interstitial S inside the layer in free-standing monolayer TiS3 | hybrid DFT (HSE06) (remark: the same atoms are lower as another defect; not checked against measurements) | formation energy when neutral (from α-S): 2.40 eV | formation energy when neutral (Ti-rich): 3.89 eV | formation energy when neutral (S-rich): 2.40 eV
Nb on W's site beside an adatom of H in free-standing monolayer 2H-WSe2 | r2SCAN+rVV10 (remark: the same atoms are lower as another defect; a lower bound, as the guest's own compounds aren't counted; not checked against measurements) | formation energy when neutral (W-rich, with Nb from bcc Nb and H from H2 gas): -0.41 eV | formation energy when neutral (Se-rich, with Nb from bcc Nb and H from H2 gas): -2.03 eV
Ta-for-Hf substitution in a freestanding 1T-phase HfS₂ monolayer | r2SCAN+rVV10 (remark: a lower bound, as the guest's own compounds aren't counted; not checked against measurements) | formation energy when neutral (Hf-rich, with Ta from bcc Ta): 2.43 eV | formation energy when neutral (S-rich, with Ta from bcc Ta): -2.78 eV
an adatom of Sb on free-standing monolayer 1T-PtS2 | rev-vdW-DF2 (remark: not checked against measurements) | formation energy when neutral (from solid Sb): 1.59 eV
OH on Se's site in free-standing monolayer 1T-ZrSe2 | r2SCAN+rVV10 (remark: depends on the cell's size; not checked against measurements) | formation energy when neutral (from O2 gas, H2 gas and solid Se): -2.09 eV
O on S's site in free-standing monolayer 2H-MoS2 | hybrid DFT (HSE06) (remark: not checked against measurements) | formation energy when neutral (from O2 gas and α-S): -1.01 eV
intralayer interstitial Si in free-standing monolayer MoTe₂ (2H phase) | hybrid DFT (HSE06) (remark: not checked against measurements) | formation energy when neutral (from diamond-structure Si): 0.93 eV
Ag substituting for S in free-standing monolayer 2H-WS₂ | r2SCAN+rVV10 (remark: a lower bound, as the guest's own compounds aren't counted; not checked against measurements) | formation energy when neutral (W-rich, with Ag from fcc Ag): 2.64 eV | formation energy when neutral (S-rich, with Ag from fcc Ag): 3.91 eV
Al on Sn's site in free-standing monolayer 1T-SnS2 | rev-vdW-DF2 (remark: a carrier spreads over the cell; its spin or shape changed in this method; a lower bound, as the guest's own compounds aren't counted; not checked against measurements) | formation energy when neutral (Sn-rich, with Al from fcc Al): -0.36 eV | formation energy when neutral (S-rich, with Al from fcc Al): -1.47 eV
C-for-S substitution in a freestanding 1T-phase ZrS₂ monolayer | hybrid DFT (HSE06) (remark: the same atoms are lower as another defect; not checked against measurements) | formation energy when neutral (from graphite and α-S): 5.10 eV
O substituting for Se in free-standing monolayer 2H-MoSe₂ | r2SCAN+rVV10 (remark: not checked against measurements) | formation energy when neutral (from O2 gas and solid Se): -1.55 eV
Mg_B in free-standing monolayer h-BN | hybrid DFT (HSE06) (remark: depends on the cell's size; a lower bound, as the guest's own compounds aren't counted; not checked against measurements) | formation energy when neutral (B-rich, with Mg from hcp Mg): 6.17 eV | formation energy when neutral (N-rich, with Mg from hcp Mg): 3.50 eV